LDA run on Ba4Cu4TeSSe4 (#2) (remark: doubtful: it includes the strain energy of another functional's geometry) finished: ΔE_mix vs. C2/m Ba2Cu2SSe2 and C2/m Ba2Cu2TeSe2 = 22.02 meV atom⁻¹